Calculated properties

Task: estimate the r2SCAN+rVV10 result for Co grown pseudomorphically on Au(100).
Answer: biaxial misfit strain relative to bcc (100) at equal atomic volume (tensile positive) 5.0 %

Task: estimate the r2SCAN+rVV10 result for Rh grown pseudomorphically on Fe(100).
Answer: lattice mismatch strain with respect to the film's own fcc (100) (positive for a film in tension) 6.6 %

Task: estimate the r2SCAN+rVV10 result for Au grown pseudomorphically on Ta(100).
Answer: lattice mismatch strain with respect to the film's own fcc (100) (positive for a film in tension) 13.6 % and biaxial misfit strain relative to bcc (100) at equal atomic volume (tensile positive) 1.2 %

Task: estimate the r2SCAN+rVV10 result for V grown pseudomorphically on Mo(100).
Answer: biaxial coherency strain relative to the film's own unstrained body-centered cubic (100) plane (positive in tension) 5.7 %

Q: What does r2SCAN+rVV10 give for pseudomorphic V on clean TaC(100)?
A: The biaxial coherency strain relative to the film's own unstrained body-centered cubic (100) plane (positive in tension) is 5.8 %.

Q: What does r2SCAN+rVV10 give for pseudomorphic Co on Rh(100)?
A: The biaxial misfit strain relative to bcc (100) at equal atomic volume (tensile positive) is -3.0 %.

Task: estimate the r2SCAN+rVV10 result for Ir grown pseudomorphically on Al(111).
Answer: lattice mismatch strain with respect to the film's own fcc (111) (positive for a film in tension) 4.1 %

Task: estimate the r2SCAN+rVV10 result for a pseudomorphic Zr film on the bare cubic TaN(100) surface.
Answer: lattice mismatch strain of the film against fcc (100) at the same volume per atom (positive if the film is stretched) -3.2 %

Task: estimate the r2SCAN+rVV10 result for Ag grown pseudomorphically on Hf(0001).
Answer: lattice mismatch strain with respect to the film's own fcc (111) (positive for a film in tension) 10.5 %

Q: What does r2SCAN+rVV10 give for pseudomorphic Pd on a MoS₂ monolayer?
A: The lattice mismatch strain with respect to the film's own fcc (111) (positive for a film in tension) is 15.3 %.

Q: What does r2SCAN+rVV10 give for pseudomorphic Ir on Ag(111)?
A: The lattice mismatch strain with respect to the film's own fcc (111) (positive for a film in tension) is 6.3 %.

Q: What does r2SCAN+rVV10 give for Zn grown pseudomorphically on Ru(0001)?
A: The epitaxial strain vs. relaxed hcp (0001) of the film material (tension > 0) is 3.9 % and the lattice mismatch strain of the film against fcc (111) at the same volume per atom (positive if the film is stretched) is -0.8 %.

Task: estimate the r2SCAN+rVV10 result for Re grown pseudomorphically on Au(100).
Answer: lattice mismatch strain of the film against fcc (100) at the same volume per atom (positive if the film is stretched) 5.7 %

Q: What does r2SCAN+rVV10 give for pseudomorphic Zr on Hf(0001)?
A: The epitaxial strain vs. relaxed hcp (0001) of the film material (tension > 0) is -1.5 %.

Task: estimate the r2SCAN+rVV10 result for pseudomorphic Ag on Pt(111).
Answer: lattice mismatch strain with respect to the film's own fcc (111) (positive for a film in tension) -3.7 %

Q: What does r2SCAN+rVV10 give for Ru grown pseudomorphically on Pd(111)?
A: The epitaxial strain vs. relaxed hcp (0001) of the film material (tension > 0) is 2.0 %.